Simulation summary

O6 Pu1 Rb2 Tl3 (space group C2/m) / r2SCAN+U / Rb 4p orbital occupancy per atom: 5.9 / DOS-weighted average of E − E_VBM over occupied Rb 4p states: -9.99 eV / Tl 6s orbital occupancy per atom: 1.7 / DOS-weighted average of E − E_VBM over occupied Tl 6s states: -3.72 eV / Tl 6p orbital occupancy per atom: 0.7 / DOS-weighted average of E − E_VBM over occupied Tl 6p states: -2.51 eV
Ba1 F5 Ti1 (space group C2/c) / r2SCAN+U / mean Bader atomic volume of barium: 25.3 Å3 / mean Bader atomic volume of titanium: 8.3 Å3 / mean Bader atomic volume of fluorine: 17.2 Å3